r²SCAN run on Pd2Pt3Cu (space group C2/c) finished: Pd 4d PDOS at EF (states/eV/Pd atom) = 1.22, Pt 5d PDOS at EF (states/eV/Pt atom) = 1.51, Cu 3d PDOS at EF (states/eV/Cu atom) = 0.34
r2SCAN+rVV10 run on SrTeSe2 (space group Pmn21) finished: mean Bader basin volume V_Bader of Sr = 20.2 Å3, mean Bader basin volume V_Bader of Te = 33.9 Å3, mean Bader basin volume V_Bader of Se = 35.8 Å3
r²SCAN run on orthorhombic Mg5PdAu6 (space group Immm, no. 71) finished: average imaginary part of the interband relative permittivity (800–2500 nm) = 39
r2SCAN+U run on NaCrO(PO4) (space group C2/c) finished: ΔHf = -2.37 eV/atom
r²SCAN run on tetragonal Hf4PtGe (space group P4/mcc, no. 124) finished: ωp = 2.94 eV, root-mean-square Fermi velocity = 2.82 ×10⁵ m/s, figure of merit ρ0λ = 18.6 ×10⁻¹⁶ Ω m², minimum plasma frequency = 2.09 eV, highest plasma frequency ωp in any direction = 4.16 eV, ρλ along the most favorable axis = 11.0 ×10⁻¹⁶ Ω m²
r2SCAN+rVV10 run on monoclinic C32H20Co2N2O8 (space group C2/m, no. 12) finished: ΔHf = -0.23 eV/atom
r2SCAN shifted to the HSE06 gap run on LaIrF7 (space group P21/c) finished: theoretical absorption onset relative to the band gap = 0.01 eV, energy at which direct absorption first reaches 10 per micrometre = 2.28 eV, optical absorption coefficient for vertical transitions at a wavelength of 589 nm = 0.00 per μm, ideal solar conversion efficiency of a 0.5 micron thick PV cell without phonon-assisted absorption = 7.9 %
r²SCAN run on HfZr3Ni2 (space group Fmm2) finished: volume-specific absorption cross-section σ_abs/V of a small sphere in H₂O (400–700 nm) = 16 μm²/μm³, volume-specific absorption cross-section σ_abs/V of a small sphere in H₂O (700–1350 nm) = 3.7 μm²/μm³
r²SCAN run on Ca5Ag2Zn (space group I4/mcm) finished: V/N = 29.6 Å^3/atom
r2SCAN+rVV10 run on trigonal KCdSbCl6 (space group P312, no. 149) finished: electron effective mass = 1.40 m0
r²SCAN run on monoclinic WCr5Ir6 (space group P2/m, no. 10), Mössbauer hyperfine parameters of 193Ir finished: ⟨δ⟩ relative to Ir metal = 1.07 mm/s
r²SCAN run on orthorhombic SrYRh2In4 (space group Amm2, no. 38) finished: Sr 4d PDOS at EF (states/eV/Sr atom) = 0.31, Y 4d PDOS at EF (states/eV/Y atom) = 0.67, Rh 4d PDOS at EF (states/eV/Rh atom) = 0.44, In 5s PDOS at EF (states/eV/In atom) = 0.052, In 5p PDOS at EF (states/eV/In atom) = 0.40
r²SCAN run on tetragonal YRh2GaGe (space group I4mm, no. 107) finished: number of 4d electrons per yttrium atom in filled states = 1.9, centre of gravity of the occupied Y 4d states with respect to the Fermi energy = -2.68 eV, number of 4d electrons per rhodium atom in filled states = 8.3, centre of gravity of the occupied Rh 4d states with respect to the Fermi energy = -2.84 eV, number of 4s electrons per gallium atom in filled states = 1.1, centre of gravity of the occupied Ga 4s states with respect to the Fermi energy = -7.07 eV
r²SCAN run on Ba4Ta2O9 (space group P63/m) finished: Vzz(Ta) = 16.6 ×10²¹ V/m², Ta quadrupolar asymmetry parameter ηQ = 0.00, Ta NQCC (absolute value) = 1273 MHz, maximum tantalum nuclear quadrupole resonance (NQR) frequency = 273 MHz
r2SCAN+rVV10 run on trigonal LaMg2Bi2 (space group P-3m1, no. 164) finished: rigidity modulus = 21.2 GPa, E = 55.4 GPa, Poisson ratio = 0.31, theoretical density = 6.60 g/cm3, bulk modulus B = 47.4 GPa, A^U = 1.0
r²SCAN run on tetragonal YScIr2 (space group P4/mmm, no. 123) finished: reflectance (λ = 450 nm) = 33 %, reflectance (λ = 550 nm) = 53 %, reflectance (λ = 633 nm) = 66 %, reflectance (λ = 650 nm) = 66 %